DFT results

| crystal | system | functional | remark | result |
|---|---|---|---|---|
| InGaZnO4 (amorphous, quench rate = 3 K/ps) | Ga atom (bonded to 4 O; 3.78 Å from the defect) at an O vacancy holding two H (charge 0; as two H on metals; the missing O was bonded to 2 In and 1 Ga; nearest metals Ga at 1.9 Å, In at 2.0 Å, In at 2.5 Å, Zn at 3.1 Å and Ga at 3.4 Å) | LAK on r2SCAN geometries | such values missed their lab check; a learned potential made the glass | C_Q (e²qQ/h) of ⁷¹Ga -12.6 MHz |
| amorphous mixed oxide of indium, gallium and zinc in the atomic proportions 3:1:2 | Ga atom (bonded to 4 O; 3.05 Å from the defect) at interstitial H (charge -1; as H on metal; nearest metals In at 1.7 Å, Ga at 1.9 Å, Zn at 2.9 Å, Ga at 3.0 Å and Ga at 3.2 Å) | r²SCAN | such values missed their lab check; a learned potential made the glass; usually not the lowest form at this charge | C_Q (e²qQ/h) of ⁷¹Ga 13.4 MHz; asymmetry parameter η of the electric field gradient tensor 0.46 |
| amorphous mixed oxide of indium, gallium and zinc in the atomic proportions 2:2:1 | Ga atom (bonded to 4 O; 2.76 Å from the defect) at interstitial H (charge -1; as a hydroxyl; nearest metals Ga at 2.3 Å, Ga at 2.8 Å, In at 2.9 Å, Zn at 2.9 Å and In at 3.3 Å) | r²SCAN | such values missed their lab check; a learned potential made the glass; metals trap two of the electrons, and in HSE06 such forms are almost never as stable as charge +1; includes a lasting rearrangement of the glass | C_Q (e²qQ/h) of ⁷¹Ga -14.7 MHz; asymmetry parameter η of the electric field gradient tensor 0.74 |
| amorphous InGaO_x (In/Ga = 1/5) | Ga atom (bonded to 4 O; 3.25 Å from the defect) at an O vacancy holding two H (charge 0; as two H on metals; the missing O was bonded to 3 Ga; nearest metals Ga at 2.0 Å, Ga at 2.0 Å, Ga at 2.5 Å, Ga at 3.2 Å and Ga at 3.6 Å) | LAK on r2SCAN geometries | such values missed their lab check; a learned potential made the glass | C_Q (e²qQ/h) of ⁷¹Ga 13.7 MHz |
| amorphous mixed oxide of indium, gallium and zinc in the atomic proportions 1:2:1 | Ga atom (bonded to 4 O; 3.96 Å from the defect) at an O vacancy holding one H (charge +1; as H on metal; the missing O was bonded to 1 Ga and 3 Zn; nearest metals Zn at 1.7 Å, Zn at 1.9 Å, Zn at 2.1 Å, Ga at 2.7 Å and In at 3.5 Å) | r²SCAN | such values missed their lab check; a learned potential made the glass | C_Q (e²qQ/h) of ⁷¹Ga 13.0 MHz; asymmetry parameter η of the electric field gradient tensor 0.42 |
| amorphous In-Ga-Zn oxide (In:Ga:Zn = 1:3:2) | Ga atom (neighbours O at 1.78, 1.82, 1.86 and 1.88 Å; nearest metal Ga at 3.07 Å; 2.3 Å from the defect) at interstitial H (charge +1; as a hydroxyl; nearest metals Ga at 2.3 Å, Zn at 2.4 Å, Zn at 2.7 Å, Zn at 2.7 Å and Ga at 3.2 Å) | HSE06 on r2SCAN geometries | such values missed their lab check; a learned potential made the glass | C_Q (e²qQ/h) of ⁷¹Ga -15.9 MHz; asymmetry parameter η of the electric field gradient tensor 0.76 |
| amorphous GaZnO_x (Ga/Zn = 1/2) | Ga atom (with a share of the trapped electrons; neighbours O at 1.89, 1.91 and 1.96 Å; nearest metal Zn at 2.38 Å; 5.68 Å from the defect) at interstitial H (charge -1; as a hydroxyl; nearest metals Zn at 2.4 Å, Ga at 2.5 Å, Zn at 2.5 Å, Zn at 2.5 Å and Ga at 3.0 Å) | HSE06 on r2SCAN geometries | such values missed their lab check; a learned potential made the glass; metals trap two of the electrons, and in HSE06 such forms are almost never as stable as charge +1 | C_Q (e²qQ/h) of ⁷¹Ga -20.4 MHz; asymmetry parameter η of the electric field gradient tensor 0.40 |
| Ga2O3 in the amorphous phase | Ga atom (bonded to 5 O; 3.26 Å from the defect) at interstitial H (charge +1; as a hydroxyl; nearest metals Ga at 2.3 Å, Ga at 2.4 Å, Ga at 2.4 Å, Ga at 2.8 Å and Ga at 3.0 Å) | r²SCAN | such values missed their lab check; a learned potential made the glass | C_Q (e²qQ/h) of ⁷¹Ga -12.4 MHz; asymmetry parameter η of the electric field gradient tensor 0.33 |
| amorphous InGaO_x (In/Ga = 1/2) | Ga atom (bonded to 4 O at 1.82 to 1.90 Å) (the higher in coupling of 2 such), sample 2, generated by quenching, no defect introduced | LAK on r2SCAN geometries | such values missed their lab check; a learned potential made the glass | C_Q (e²qQ/h) of ⁷¹Ga -12.9 MHz |
| amorphous mixed oxide of indium, gallium and zinc in the atomic proportions 4:2:3 | Ga atom (bonded to 5 O; 3.64 Å from the defect) at interstitial H (charge -1; as a hydroxyl; nearest metals Zn at 2.5 Å, In at 2.7 Å, In at 2.7 Å, In at 2.9 Å and Ga at 3.1 Å) | HSE06 on r2SCAN geometries | such values missed their lab check; a learned potential made the glass; it may ionize in a larger cell; metals trap two of the electrons, and in HSE06 such forms are almost never as stable as charge +1; the sign means little, as η is near 1 | C_Q (e²qQ/h) of ⁷¹Ga -11.9 MHz |
| amorphous InGaO_x (In/Ga = 3/1) | Ga atom (bonded to 4 O at 1.78 to 1.90 Å), sample 4, generated by quenching, no defect introduced | r2SCAN with semicore states | such values missed their lab check; a learned potential made the glass | C_Q (e²qQ/h) of ⁷¹Ga -19.6 MHz |
| amorphous GaZnO_x (Ga/Zn = 5/1) | Ga atom (bonded to 4 O; 3.96 Å from the defect) at an O vacancy (charge 0; the missing O was bonded to 3 Ga; nearest metals Ga at 1.4 Å, Ga at 1.5 Å, Ga at 2.1 Å, Ga at 3.2 Å and Ga at 3.3 Å) | LAK on r2SCAN geometries | such values missed their lab check; a learned potential made the glass | C_Q (e²qQ/h) of ⁷¹Ga -9.1 MHz |